At the r2SCAN+SOC level, I substituting for Te in Sn4Sb3Te (space group Cmmm) (1 in 4) (remark: doubtful: it includes the strain energy of another functional's geometry) shows a substitution energy of -0.09 eV.
At the PBEsol level, Si-site B (B_Si) in V2Si2O7 (space group C2/m) (1 in 6) shows a substitution energy of 0.80 eV.
According to PET-OMat-S (machine-learned potential), Hf-site Zr (Zr_Hf) (next to 6 N) in Hf2Nb2CN3 (space group P4/mmm) (1 in 8) has a substitution energy of -0.01 eV.
At the optB88-vdW level, Hf substituting for Y (next to 2 Al and 6 Zn) in Y4Zn3Al (space group Pmmm) (1 in 16) (remark: doubtful: it includes the strain energy of another functional's geometry) shows a substitution energy of 0.77 eV.
At the HSE06 level, C substituting for B (6-fold site) in FeB4 (space group Pnnm) (1 in 32) shows a substitution energy of 1.96 eV.
According to PET-OMAD-S (machine-learned potential), As substituting for Si in LaPdSi (space group P63/mmc) (1 in 8) has a substitution energy of -1.19 eV.
At the rVV10 level, Ta-site Pd (Pd_Ta) (site 1 of 2) in 6R-TaS2 (1 in 8) shows a substitution energy of 2.85 eV.
At the PBEsol+D3(BJ) level, As-site Sn (Sn_As) (site 2 of 4) in Ga8P3As4Sb (space group Pm) (1 in 8) (remark: doubtful: it includes the strain energy of another functional's geometry) shows a substitution energy of 1.43 eV.
According to PBEsol+D3, Ga-site Pb (Pb_Ga) in GaAl3P2Sb2 (space group Amm2) (1 in 4) (remark: doubtful: it includes the strain energy of another functional's geometry) has a substitution energy of 1.29 eV.
At the r²SCAN level, Rh-site Pt (Pt_Rh) (next to 8 Al and 6 Rh) in Rh4CuAl3 (space group Pmmm) (1 in 16) shows a substitution energy of -0.01 eV.
According to PBEsol, Al substituting for Sn in La4Ag3Sn (space group I4/mmm) (1 in 4) has a substitution energy of 1.07 eV.
At the HSE06 level, Ba-site K (K_Ba) in BaSi2 (space group P6/mmm) (1 in 12) shows a substitution energy of 1.55 eV.
According to HSE06, Si-site Se (Se_Si) (site 3 of 5) in 15R-SiC (1 in 35) has a substitution energy of 6.74 eV.
According to r²SCAN, Hf substituting for Ta in Zr3Ta2C5 (space group C2/m) (1 in 6) has a substitution energy of -0.74 eV.
At the r2SCAN+SOC level, Ca substituting for Sr in Sr3Ta4O12 (space group Im-3) (1 in 6) (remark: doubtful: it includes the strain energy of another functional's geometry) shows a substitution energy of 0.43 eV.
According to rev-vdW-DF2, Nb-site Ti (Ti_Nb) in NbRuCu (space group I4mm) (1 in 9) (remark: doubtful: it includes the strain energy of another functional's geometry) has a substitution energy of -0.77 eV.